[r²SCAN+rVV10] a-Te0.62Ge0.23In0.15 (remark: a learned potential made the glass): mass density (ρ) = 5.58 g/cm^3